According to r²SCAN+rVV10, Zn2PN3(100) [Cmc21] covered by PdCoO2(0001) [R-3m] (remark: this method failed a lab check: work of separation) has a work per unit area to separate the interface into two free surfaces of 2.74 J m-2.
According to r²SCAN+rVV10, MoTe2(001) [P21/m] covered by InTe(100) [Fm-3m] has a work per unit area to separate the interface into two free surfaces of 0.354 J m-2, a shortest interatomic distance across the interface of 3.28 Å and a Φ(InTe) − Φ(MoTe2) of -0.414 eV.